Computed values

Calculations on an In atom (neighbours O at 2.08, 2.10, 2.12, 2.13 and 2.14 Å; nearest metal In at 3.23 Å; 4.66 Å from the defect) at an O vacancy (charge +1; the missing O was bonded to 2 In, 1 Ga and 1 Zn; nearest metals Ga at 1.8 Å, Zn at 2.3 Å, In at 2.4 Å, In at 3.1 Å and Ga at 3.7 Å) in InGaZnO4 in a low-density amorphous state at 5.24 g/cm³ with LAK on r2SCAN geometries (remark: not checked against measurements; a learned potential made the glass; the isotropic part lacks core polarization; this form is never the stable one in HSE06) yield an isotropic ¹¹⁵In hyperfine coupling of 132 MHz, a principal ¹¹⁵In hyperfine value (smallest in size) of 129 MHz, a principal ¹¹⁵In hyperfine value (middle in size) of 129 MHz and a principal ¹¹⁵In hyperfine value (largest in size) of 139 MHz.